Compound	Symmetry	Case	Method	Remark	Result
diamond cubic elemental silicon	Fd-3m, No. 227	(v(Si)–C(Si)) defect complex, charge -2, C1 but nearly Cs symmetry, local vibrational mode: the 2nd highest of 2	r2SCAN	the ground state's spin is unsure	change in harmonic wavenumber when the defect's carbon-12 atom is replaced by carbon-13 -24.6 cm-1; isotopic shift Δν in the harmonic approximation (³⁰Si relative to ²⁸Si at a site 1.87 Å from the C of the defect) -3.0 cm-1
4H-carborundum	-	(H(i)–N(C)) defect complex, 4H polytype, charge 0, Cs symmetry, local vibrational mode: the 3rd highest of 4	r2SCAN	-	Δω_harm (H→D at the defect) -338.4 cm-1; harmonic isotopic frequency ratio ω_H/ωD (D substituted for the H atom of the defect) 1.341
monoclinic HfO2	P21/c	interstitial N next to interstitial N, charge +4, Ci symmetry, local vibrational mode: the 4th highest of 5, shared by the defect's N and N	r2SCAN	its lab check passed, but had no case like this	harmonic wavenumber shift Δν for double ¹⁵N-for-¹⁴N substitution of the defect's two nitrogen atoms -15.7 cm-1
wurtzite GaN	P63mc	Al on Ga's site next to interstitial H, charge +1, Cs symmetry, local vibrational mode: the 2nd highest of 6	r2SCAN	may lie within the host's longitudinal optical band	Δω_harm (H→D at the defect) -3.7 cm-1; harmonic isotopic frequency ratio ω_H/ωD (D substituted for the H atom of the defect) 1.005; isotopic frequency shift Δν in the harmonic approximation (nitrogen-15 replacing one nearby nitrogen-14) -5.5 cm-1